{"compound": "ZnCdHgS3", "space_group": "Cc", "method": "PET-OMat-S (machine-learned potential)", "energy of formation [eV/atom]": -0.5}
{"compound": "ZrTi3N", "space_group": "Pm-3m", "system": "neutral V_N defect, 35-atom host supercell", "method": "r²SCAN", "density of states within about 0.4 eV of the Fermi level [states/eV per atom]": 0.909}
{"compound": "yttrium nickelate (YNiO3)", "space_group": "Pnma", "system": "(0 0 1) face, 7.7 Å thick", "method": "HSE06", "net moment [μB/atom]": 0.2}
{"compound": "Ga5P3As2", "space_group": "Cm", "system": "(010) surface, 3.9 Å film", "method": "r²SCAN", "surface energy [J/m2]": 0.6}
{"compound": "Sn4S5SeTe2", "space_group": "Pm", "system": "As substituting for S (site 5 of 5), 1 in 10", "method": "HSEsol", "density of states within about 0.4 eV of the Fermi level [states/eV per atom]": 0.153}
{"compound": "Y2IrPdC", "space_group": "P4/mmm", "system": "neutral V_Pd defect, 40-atom host supercell", "method": "HSE06", "density of states within about 0.4 eV of the Fermi level [states/eV per atom]": 0.340}
{"compound": "Ti2W2N3", "space_group": "I4/mmm", "system": "neutral V_W defect, 35-site supercell, all Δμ = 0 relative to the elemental phases", "method": "PBEsol", "defect formation energy [eV]": 1.1}
{"compound": "PtTe (1 0 1) surface", "space_group": "P42/mmc", "system": "13.6 Å thick", "method": "HSE06", "calculated band gap [eV]": 0.5, "measured": "bulk PtTe (orthorhombic): band gap = 0 eV (a metal, no gap)"}
{"compound": "HCuOF", "space_group": "P21/c", "system": "neutral V_O defect, 32-atom host supercell", "method": "TM", "calculated gap between filled and empty levels [eV]": 0.254}
{"compound": "Heusler FeCo2Ge", "space_group": "Fm-3m", "system": "Cu_Fe defect, 1 out of 8", "method": "PBEsol", "density of states within about 0.4 eV of the Fermi level [states/eV per atom]": 0.920, "spin polarisation near the Fermi level [%]": -56.76, "net spin moment of the cell [μB]": 39.5, "largest spin moment on one atom [μB]": 2.871}
{"compound": "YAg2Al", "space_group": "Fm-3m", "method": "MS0", "density of states within about 0.2 eV of the Fermi level [states/eV per atom]": 0.360, "mean Fermi velocity [10⁵ m/s]": 7.080}
{"compound": "ScTiTaO6 (1 0 0) surface", "space_group": "P42nm", "system": "4.7 Å thick", "method": "LDA+U", "ionization energy [eV]": 7.9}
{"compound": "triiron boride (Fe3B)", "space_group": "Pnma", "system": "(0 1 0) face, 9.8 Å thick", "method": "HSE12s", "net moment [μB/atom]": 2.2}
{"compound": "BaSeS", "space_group": "Cmcm", "system": "nanosheet, thickness of 2 layers", "method": "rVV10", "calculated smallest direct gap [eV]": 1.103}
{"compound": "CoPtF6 (10-10) surface", "space_group": "R-3", "system": "4.3 Å thick", "method": "PBEsol", "net moment [μB/atom]": 0.5}
{"compound": "Ni5Ga6", "space_group": "C2/m", "system": "neutral V_Ni defect (site 2 of 3), 33-atom host supercell, Ni-rich regime", "method": "r²SCAN", "defect formation energy [eV]": 0.6}